{"formula": "WAs2", "sg": "C2/m, #12", "case": "neutral K interstitial (K_i), 36-atom cell", "xc": "r²SCAN", "displacement d_max of the most displaced host atom [Å]": 0.385}